Calculated properties

GAM run on Ta₂VMn₃ [P6₃/mmc, hexagonal] (remark: doubtful) finished: E_form = -0.08 eV/atom